First-principles data

At the PET-OMAD-S (machine-learned potential) level, Al$_2$Ga$_5$P$_3$Sb$_4$ [R3m, no. 160] (ε$_{biax}$ = +3% in the (0001) plane, all other strains zero) (remark: without LO-TO splitting) shows a highest zone-center phonon of 407 cm⁻¹.